Calculated properties

## ordered Hf₀.₅Zr₀.₅O₂ (space group #7), C–Sc complex (C_O–Sc_Hf), ferroelectric orthorhombic phase with alternating (001) planes of Hf and Zr, q = +1, at the O site neighboring 2 Hf at 2.04–2.13 Å and 1 Zr at 2.17 Å
DFT-r2SCAN results
remark: the ground state's spin is unsure
Zr Bader charge (one atom, 3.2 Å from the defect center): 2.50 e
avg. Bader charge (3 O sites, 3.3 Å from defect center): -1.34 e
Zr Bader charge (one atom, 3.3 Å from the defect center): 2.63 e
O Bader charge (one atom, 3.6 Å from the defect center): -1.34 e
O Bader charge (one atom, 3.7 Å from the defect center): -1.33 e
Zr Bader charge (one atom, 3.9 Å from the defect center): 2.67 e

## hydroxylated monoclinic ZrO₂(-111) surface (4.5 bridging OH/nm²), surface Zr atom (bonded to 2 H and 6 O; 1.7 Å below the adsorbate-free surface's top heavy atom) beside intact adsorbed SiH3(NiPr2), adsorbed at an areal density of 0.75/nm²
r²SCAN on r²SCAN+rVV10 geometries results
remark: a bond of the surface opens
net Bader charge of the zirconium atom in the ground state: 2.52 e
QTAIM charge of Zr in the presence of the core hole, including the hole's charge: 2.51 e

## bare Ge(100), with buckled dimers (p(2×2)), Zr atom (bonded to 4 Cl, and to Ge of the surface) of intact adsorbed ZrCl4, coverage 0.78 per nm²
r²SCAN on r²SCAN+rVV10 geometries results
net Bader charge of the zirconium atom in the ground state: 2.19 e

## hafnium nitride (space group #225), Zr substitutional on Hf
DFT-r2SCAN results
Bader charge on Zr: 1.84 e
Zr site moment, m(Zr): 0 μB
trace of the relaxation volume tensor: 1.0 Å³
minimum Zr-N distance: 2.30 angstrom

## Zr atom dissolved interstitially in amorphous NbN, inserted into the largest voids, then relaxed, average over sites
DFT-r2SCAN results
remark: a learned potential made the glass
Bader charge of Zr at its equilibrium site: 1.87 e
V_Bader(Zr) at the energy minimum: 11.8 Å³
μ(Zr) at the equilibrium site: 0 μB
first-neighbour distance of the Zr atom at its local energy minimum: 2.16 angstrom

## Mo₃Al (space group #223), vacancy-mediated Zr diffusion, Mo-site substitutional–vacancy pair, vacancy also on the Mo site
DFT-r2SCAN results
Bader charge of Zr in the lowest-energy configuration: 1.28 e
μ(Zr) in the lowest-energy state: 0 μB
relaxation volume in the lowest-energy state: 1.7 Å³
shortest Zr-Al distance in the lowest-energy state: 2.75 angstrom
shortest Zr-Mo distance in the lowest-energy state: 2.77 angstrom

## Ta₄N₅ (space group #87), Zr interstitial migration
DFT-r2SCAN results
Bader atomic charge of zirconium in the transition-state configuration: 2.06 e
magnetic moment of Zr at the transition state: 0 μB
V_rel (saddle point): 20.5 Å³
nearest zirconium-nitrogen distance at the transition state: 2.12 angstrom

## diniobium nitride (space group #162), vacancy-mediated Zr diffusion, Nb-site substitutional–vacancy pair, vacancy also on the Nb site
DFT-r2SCAN results
Bader atomic charge of zirconium in the transition-state configuration: 1.46 e
magnetic moment of Zr at the transition state: 0 μB
V_rel (saddle point): 2.1 Å³
nearest zirconium-nitrogen distance at the transition state: 2.18 angstrom

## monoclinic hafnia, S–Zr complex (S_O–Zr_Hf), charge 0, on the O site with 3 Hf at 2.04 to 2.14 Å, atom: Zr with 6 O at 2.04 to 2.28 Å and 1 S at 2.55 Å, part of the defect
DFT-r2SCAN results
net Bader charge on Zr in the ground state: 2.59 e

## α-aluminum oxide, Y–Zr complex (Y_Al–Zr_Al), charge +1, atom: Zr with 6 O at 2.00 to 2.12 Å, part of the defect
DFT-r2SCAN results
net Bader charge on Zr in the ground state: 2.64 e